Simulation summary

formula, symmetry, system, expt., method, result
rock-salt GaP, -, -, GaP (F-43m): density = 4.13 g/cm³ (theoretical density), r2SCAN meta-GGA, mass per unit volume 4.983 g/cm^3; mean nearest-neighbour (NN) spacing 2.560 Å; a-axis lattice constant 5.120 Å; average of the 6 shortest interatomic distances from the Ga site 2.560 Å
Ni3Zn3Al, R-3m, -, -, r2SCAN meta-GGA, mass per unit volume 7.340 g/cm^3; mean nearest-neighbour (NN) spacing 2.445 Å; a-axis lattice constant 7.981 Å; lattice parameter c 4.911 Å; average of the 6 shortest interatomic distances from the Al site 2.445 Å
CuSiAsSe, R3m, -, -, r2SCAN meta-GGA, mass per unit volume 4.934 g/cm^3; mean nearest-neighbour (NN) spacing 2.302 Å; a-axis lattice constant 3.871 Å; lattice parameter c 19.10 Å; average of the 4 shortest interatomic distances from the Se site 2.336 Å
Cd2MnI5Cl, Cm, -, -, r2SCAN+rVV10, mass per unit volume 5.189 g/cm^3; mean nearest-neighbour (NN) spacing 2.792 Å; a-axis lattice constant 7.135 Å; b lattice parameter 12.48 Å; lattice parameter c 6.825 Å; lattice parameter β (conventional cell) 90.61 deg
ScNaS2, R-3m, -, "a = 3.751, c = 19.744 Å (α-NaFeO2 type)", r2SCAN meta-GGA, mass per unit volume 2.733 g/cm^3; mean nearest-neighbour (NN) spacing 2.662 Å; a-axis lattice constant 3.760 Å; lattice parameter c 19.65 Å; average of the 6 shortest interatomic distances from the Na site 2.849 Å
NbRhSi, F-43m, -, -, r2SCAN meta-GGA, mass per unit volume 7.332 g/cm^3; mean nearest-neighbour (NN) spacing 2.544 Å; a-axis lattice constant 5.875 Å; average of the 8 shortest interatomic distances from the Rh site 2.544 Å
Ac4N2O3, C2/m, -, -, GGA-PBEsol, mass per unit volume 8.598 g/cm^3; mean nearest-neighbour (NN) spacing 2.486 Å; a-axis lattice constant 12.58 Å; b lattice parameter 3.806 Å; lattice parameter c 9.679 Å; lattice parameter β (conventional cell) 124.9 deg
Mg6AgGa2, P-62m, -, -, r2SCAN meta-GGA, mass per unit volume 3.706 g/cm^3; mean nearest-neighbour (NN) spacing 2.857 Å; average of the 11 shortest interatomic distances from the Ag site 2.918 Å
B2 CoFe, Pm-3m, -1.2% biaxial strain in the (110) plane, "unstrained CoFe (wairauite, Pm-3m): density = 8.2 g/cm³", r2SCAN meta-GGA, mass per unit volume 8.482 g/cm^3; mean nearest-neighbour (NN) spacing 2.428 Å; shortest Co–neighbor distance in the first coordination shell 2.428 Å; distance from Co to its farthest first-shell neighbor 2.460 Å; strain along the (110) plane normal 0.719 %
Ga2AlPSb2, Imm2, -, -, r2SCAN meta-GGA, mass per unit volume 4.710 g/cm^3; mean nearest-neighbour (NN) spacing 2.532 Å; a-axis lattice constant 4.183 Å; b lattice parameter 4.192 Å; lattice parameter c 17.73 Å; average of the 4 shortest interatomic distances from the Sb site 2.623 Å
LuGaAl2S6, R3m, -, -, r2SCAN meta-GGA, mass per unit volume 3.776 g/cm^3; mean nearest-neighbour (NN) spacing 2.331 Å; a-axis lattice constant 3.687 Å; lattice parameter c 55.03 Å; mean radius of the first coordination shell around the sulfur site 2.545 Å
MgGeAs2, I-42d, -, -, r2SCAN meta-GGA, mass per unit volume 4.158 g/cm^3; mean nearest-neighbour (NN) spacing 2.482 Å; a-axis lattice constant 5.957 Å; lattice parameter c 11.11 Å; average distance from Ge to its 4 nearest neighbors 2.439 Å
Ga2Al2BP5, R3m, -, -, r2SCAN meta-GGA, mass per unit volume 3.187 g/cm^3; mean nearest-neighbour (NN) spacing 2.242 Å; a-axis lattice constant 3.747 Å; lattice parameter c 46.16 Å; mean radius of the first coordination shell around the phosphorus site 2.297 Å
SnC, P42/mnm, -, -, r2SCAN meta-GGA, mass per unit volume 6.442 g/cm^3; mean nearest-neighbour (NN) spacing 2.158 Å; a-axis lattice constant 6.148 Å; lattice parameter c 3.566 Å; average distance from Sn to its 4 nearest neighbors 2.186 Å
K4Pd2Te3Se, Cm, -, -, r2SCAN meta-GGA, mass per unit volume 4.396 g/cm^3; mean nearest-neighbour (NN) spacing 2.943 Å; a-axis lattice constant 8.776 Å; b lattice parameter 10.15 Å; lattice parameter c 7.912 Å; lattice parameter β (conventional cell) 117.0 deg
Sr4S2BrCl3, Cm, -, -, r2SCAN meta-GGA, mass per unit volume 3.220 g/cm^3; mean nearest-neighbour (NN) spacing 2.930 Å; a-axis lattice constant 20.08 Å; b lattice parameter 4.387 Å; lattice parameter c 7.598 Å; lattice parameter β (conventional cell) 112.2 deg